Calculated properties

[EAM (force field)] Co4CuAg [P4/mmm], 1 + 1 superlattice: bulk modulus = 141 GPa
[MEAM (force field)] Mn3Ni [P-6m2, #187]: bulk modulus = 147 GPa
[MEAM (force field)] Ni2MnFe [Pmmm], 3 + 3 superlattice: bulk modulus = 169 GPa
[HSE06] TiCrMn [I4mm, #107]: bulk modulus = 226 GPa
[GFN1-xTB (tight binding)] InGaP2 [P3m1], 2 + 2 superlattice: bulk modulus = 71 GPa
[LDA] ScInN2 [P-4m2, #115], 1 + 1 superlattice: bulk modulus = 151 GPa
[PET-OMat-S (machine-learned potential)] TaNbMn2Ni4 [P4/nmm, #129], 2 + 2 superlattice: bulk modulus = 121 GPa
[r2SCAN] PdGa [Pm-3m]: bulk modulus = 154 GPa
[PET-OMat-S (machine-learned potential)] Ag6InSn [Cmme], 2 + 2 superlattice: bulk modulus = 71 GPa
[PET-MAD-S 1.6 (machine-learned potential)] HgZnS2 [Cm]: bulk modulus = 64 GPa
[PET-MAD-S 1.6 (machine-learned potential)] HfLi2AgAuHg [Pc, #7], 2 + 2 superlattice: bulk modulus = 58 GPa
[PET-OMat-S (machine-learned potential)] WCo4Cu [F-43m, #216]: bulk modulus = 211 GPa
[GFN1-xTB (tight binding)] ZrSe2 [R3m, #160] (remark: doubtful: it relaxed to a cell whose proportions differ from the given one's by over 8%): bulk modulus = 46 GPa
[r2SCAN] AlAg [P-3m1, #164], 4 + 4 superlattice: bulk modulus = 98 GPa
[PBEsol] CsRbCaMgSb2 [Pm, #6], 2 + 2 superlattice: bulk modulus = 20 GPa
[SevenNet-l3i5 (machine-learned potential)] Ru2P2SeS [P-1], 4 + 4 superlattice: bulk modulus = 150 GPa
[LDA] B2 MoW [Pm-3m], 1 + 1 superlattice: bulk modulus = 315 GPa
[Stillinger-Weber (force field)] CdHgTe2 [P3m1, #156], 3 + 3 superlattice: bulk modulus = 42 GPa
[HSE06] MgP2 [I4122, #98]: bulk modulus = 50 GPa
[r2SCAN+D3(BJ)] PdTeSe [P3m1, #156], 1 + 1 superlattice: bulk modulus = 67 GPa
[r2SCAN] TaNbB4 [P6/mmm, #191], 1 + 1 superlattice: bulk modulus = 306 GPa
[MACE-MPA-0 (machine-learned potential)] Hf2Sc2IrNi2Zn [R-3m, #166], 2 + 2 superlattice: bulk modulus = 122 GPa
[PBEsol] MgAs2 [I4122, #98]: bulk modulus = 41 GPa
[PET-OMat-S (machine-learned potential)] MgMnW2O8 [P2, #3], 1 + 1 superlattice (remark: not the ground state): bulk modulus = 129 GPa
[PBEsol] SrMgPH [P-6m2]: bulk modulus = 55 GPa
[PET-OMat-S (machine-learned potential)] MnRuAs4 [P2/m, #10]: bulk modulus = 135 GPa
[EAM (force field)] CoCuAuNi2 [Pmn21, #31], 2 + 2 superlattice: bulk modulus = 128 GPa
[PET-OMAD-S (machine-learned potential)] wurtzite CdSe: bulk modulus = 51 GPa [experiment: bulk modulus 54 GPa (polycrystal, 298 K)]
[SevenNet-0 (machine-learned potential)] CsKNbVN4 [F-43m, #216], 1 + 1 superlattice: bulk modulus = 109 GPa
[PET-OMat-S (machine-learned potential)] SrCaMgH6 [P3m1, #156], 1 + 1 superlattice: bulk modulus = 48 GPa
[BLYP] Cu2ScAlO4 [R-3m, #166], 1 + 1 superlattice: bulk modulus = 132 GPa
[PET-OMat-S (machine-learned potential)] YScAu2Cd2 [P4/mmm, #123], 1 + 1 superlattice: bulk modulus = 78 GPa